First-principles data

According to DFT-r2SCAN, the (100) surface plane of Cd<sub>4</sub>S<sub>5</sub>Zn in Imm2, #44 (8.1 Å thick layer) has an electron affinity χ of 4.06 eV.
According to DFT-PBEsol, the (001) surface plane of CrLa<sub>2</sub>O<sub>6</sub> in C2/c, #15 (12.0 Å thick layer) has an electron affinity χ of 3.33 eV.
According to DFT-HSE06, the (010) surface plane of CrCu<sub>2</sub>Na<sub>2</sub>Te<sub>4</sub> in C2/m, #12 (5.9 Å thick layer) (remark: doubtful) has an electron affinity χ of 4.65 eV.
According to DFT-HSE06, a sheet of NiS<sub>2</sub> in P2<sub>1</sub>/c, #14 (4-layer slab) has an electron affinity χ of 4.09 eV.
According to DFT-r2SCAN, the (010) surface plane of S<sub>2</sub>Sr in C2/c, #15 (9.0 Å thick layer) has an electron affinity χ of 2.85 eV.
According to DFT-PBEsol, the (010) surface plane of O<sub>4</sub>ScV in P2/c, #13 (5.2 Å thick layer) has an electron affinity χ of 4.92 eV.
At the DFT-r2SCAN level, a (010) film of Se<sub>3</sub>Sn<sub>2</sub>Sr (roughly 11 angstroms thick, using the ordered phase's crystallographic axes) (remark: doubtful: this method may have relaxed the cell to another structure than the given one) shows an electron affinity χ of 3.57 eV.
At the MVS level, the (100) surface plane of CuIrS<sub>2</sub> in P2/m, #10 (5.9 Å thick layer) shows an electron affinity χ of 3.04 eV.
At the DFT-PBEsol level, the (100) surface plane of N<sub>3</sub>Sc<sub>2</sub>Y in P2<sub>1</sub>/m, #11 (5.6 Å thick layer) shows an electron affinity χ of 2.88 eV.
According to r2SCAN+D3(BJ), a sheet of As2Se3 in P-3m1 (1 layer) has an electron affinity χ of 4.52 eV.
At the DFT-r2SCAN level, the (010) surface plane of BeHgS<sub>2</sub> in Pmn2<sub>1</sub>, #31 (7.6 Å thick layer) shows an electron affinity χ of 3.94 eV.
At the DFT-r2SCAN level, the (010) surface plane of CdSTe<sub>2</sub>Zn<sub>2</sub> in Imm2, #44 (12.8 Å thick layer) shows an electron affinity χ of 3.89 eV.
At the SOGGA level, a sheet of F<sub>2</sub>O<sub>2</sub>U in R-3m, #166 (4-layer slab) shows an electron affinity χ of 6.29 eV.
At the N12-SX level, the (100) surface plane of Ba<sub>2</sub>CaS<sub>3</sub> in Immm, #71 (6.4 Å thick layer) shows an electron affinity χ of 1.81 eV.
According to DFT-HSE06, the (110) surface plane of AlNiS<sub>2</sub> in I-42d, #122 (7.3 Å thick layer) has an electron affinity χ of 3.95 eV.
According to r2SCAN+D3(BJ)-ATM, the (010) surface plane of AgBrH<sub>3</sub>N in P2<sub>1</sub>/m, #11 (11.8 Å thick layer) has an electron affinity χ of 2.58 eV.